We ran r2SCAN on orthorhombic TlVO2F2 (space group Pmc2_1) and found that its atomic volume is 14.9 Å³/atom.
When cubic Ba2CaUO6 (space group Fm-3m) is calculated with HSE06, the theoretical E_g (direct) is 4.16 eV.
When Zr3Al2C4 (space group R-3m) is calculated with r²SCAN+rVV10, the integrated solar absorptance A_sol of an optically flat surface is 54 %, the localised surface plasmon Q factor (−ε_1/ε_2) for 633 nm light is 0.00 and the R at 633 nm is 40 %.
When CsSiPTe (space group P-1) is calculated with r²SCAN+rVV10, the ΔH_f is -0.56 eV/atom.
Measurements on GaSe (P63/mmc) find an electron mass of 1.6 m_e (hexagonal, along c) and a hole mass of 0.8 m_e (hexagonal, in the basal plane). When beta-GaSe (space group P63/mmc) is calculated with r²SCAN+rVV10, the DOS effective mass of electrons m_de is 0.60 m_e, the electron effective mass in the lightest direction is 0.29 m_e, the electron effective mass in the heaviest direction is 0.45 m_e, the interband spacing to the next-higher band at the electron band edge is 0.84 eV, the hole density-of-states effective mass is 0.73 m_e and the minimum eigenvalue of the hole effective-mass tensor is 0.15 m_e.
When orthorhombic RbKTe2 (space group Pmc2_1) is calculated with r²SCAN+rVV10, the atomic volume is 36.8 Å³/atom.
We ran r²SCAN+rVV10 on Pd2TiTe2 (space group I-42d) and found that its static k value is 20.8.
We ran r²SCAN, for the best-conducting or the mean polarisation on tetragonal MgGa3 (space group I4/mmm) and found that its first plasmon energy E_p (best-conducting or mean polarisation) is 13.78 eV.